First-principles data

When TiWAl6 (space group P4/mmm) is calculated with r²SCAN, the formation energy is -0.32 eV per atom.